Simulation summary

## intermetallic Ti$_{5}$In$_{6}$ (Immm, #71), (001) facet, thickness t = 6.6 Å
HSE06 hybrid DFT results
remark: doubtful: it includes the strain energy of another functional's geometry
surface energy: 1.5 J/m²

## intermetallic CaPd$_{2}$Au$_{4}$ (I4/mmm, #139), (101) facet, thickness t = 12.7 Å
HSE06 hybrid DFT results
remark: doubtful: it includes the strain energy of another functional's geometry
surface energy: 1.0 J/m²

## rubidium vanadium bromide RbVBr$_{3}$ (P6$_{3}$/mmc, #194), (10-10) facet, thickness t = 19.0 Å
r2SCAN meta-GGA results
surface energy: 0.1 J/m²

## AgGaSTe (Cc), (010) surface, 8.4 Å film
MACE-MPA-0 (machine-learned potential) results
surface energy: 0.2 J/m²

## RhCuSe4 (P2/m), (100) surface, 9.6 Å film
HSE06 hybrid DFT results
remark: doubtful: it includes the strain energy of another functional's geometry
surface energy: 0.5 J/m²

## Ta5Mo4Pt (P4/mmm), (101) surface, 12.6 Å film
PET-MAD-S 1.6 (machine-learned potential) results
surface energy: 3.2 J/m²

## intermetallic Pt$_{2}$Cu (Cmcm, #63), (001) facet, thickness t = 5.8 Å
rMS-RPBEl results
remark: doubtful: it includes the strain energy of another functional's geometry
surface energy: 2.1 J/m²

## intermetallic Ru$_{3}$NiAl$_{6}$ (Amm2, #38), (010) facet, thickness t = 4.3 Å
MACE-MPA-0 (machine-learned potential) results
surface energy: 1.7 J/m²

## Ag2HgI4 (I-42m), (101) surface, 5.7 Å film
DFT-LDA results
remark: doubtful: it includes the strain energy of another functional's geometry
surface energy: 0.2 J/m²

## intermetallic LaNiAu$_{2}$ (Cmcm, #63), (001) facet, thickness t = 3.7 Å
r2SCAN meta-GGA results
surface energy: 1.3 J/m²

## intermetallic Au$_{6}$Cu$_{5}$ (Immm, #71), (001) facet, thickness t = 5.9 Å
HSE06 hybrid DFT results
remark: doubtful: it includes the strain energy of another functional's geometry
surface energy: 1.0 J/m²

## LiMgCl$_{2}$Br (P2$_{1}$/m, #11), (001) facet, thickness t = 9.0 Å
HSE06 hybrid DFT results
surface energy: 0.2 J/m²

## Tl2PtCl5Br (I4mm), (100) slab, 13.8 Å slab
DFT-LDA results
remark: doubtful: it includes the strain energy of another functional's geometry
surface energy: 0.2 J/m²

## RaAgPoF (P4/nmm, #129), (100) facet, thickness t = 7.0 Å
HSE06 hybrid DFT results
surface energy: 0.4 J/m²

## CaPtAl (P4/nmm), (100) surface, 4.2 Å film
HSE06 hybrid DFT results
remark: doubtful: it includes the strain energy of another functional's geometry
surface energy: 1.0 J/m²

## TiMn2Sb (Fm-3m), (110) surface, 4.2 Å film
r2SCAN meta-GGA results
remark: doubtful
surface energy: 1.1 J/m²

## HfTiN2 (Pmmn), (010) surface, 8.7 Å film
WC results
remark: doubtful: it includes the strain energy of another functional's geometry
surface energy: 1.7 J/m²

## RbCl2F (P4/mmm), (110) surface, 14.0 Å film
r²SCAN+rVV10 results
surface energy: 0.2 J/m²

## Hf$_{5}$C$_{4}$N (I4/m, #87), (001) facet, thickness t = 4.6 Å
optPBE-vdW results
remark: doubtful: it includes the strain energy of another functional's geometry
surface energy: 2.0 J/m²

## Zr4ZnInC2 (P-6m2), (11-20) surface, 8.3 Å film
BEEF-vdW results
remark: doubtful: it includes the strain energy of another functional's geometry
surface energy: 1.8 J/m²

## intermetallic Sc$_{4}$IrCu$_{2}$Al (R-3m, #166), (10-10) facet, thickness t = 6.6 Å
PET-MAD-S 1.6 (machine-learned potential) results
surface energy: 1.7 J/m²

## LuAgTe2 (P-421m), (001) surface, 9.2 Å film
HSE06 hybrid DFT results
surface energy: 0.3 J/m²

## intermetallic Mg$_{3}$Au$_{2}$Zn$_{4}$ (C2/m, #12), (010) facet, thickness t = 8.5 Å
r²SCAN+SOC results
remark: doubtful: it includes the strain energy of another functional's geometry
surface energy: 1.0 J/m²

## palladium nickel sulfide PdNi$_{4}$S$_{8}$ (F-43m, #216), (001) facet, thickness t = 4.7 Å
PET-OMat-S (machine-learned potential) results
surface energy: 0.2 J/m²